DFT results

Compound  Space group  System  Functional  Work function Φ [eV]
monoclinic Co-Pt-Ni compound Co2Pt5Ni3  C2/m, monoclinic  (100) face, 16.3 Å slab  PBEsol  4.9